r2SCAN gives LaYCuSi3 [Fmmm] a first-neighbor distance r(Cu–Si) of 2.25 Å, a first-neighbor distance r(Y–Si) of 3.13 Å and a first-neighbor distance r(La–Si) of 3.17 Å.
r2SCAN gives trigonal Cu2KCs3F9 [P-3m1] a first-neighbor distance r(Cu–F) of 1.91 Å, a first-neighbor distance r(K–F) of 2.55 Å and a first-neighbor distance r(Cs–F) of 2.99 Å.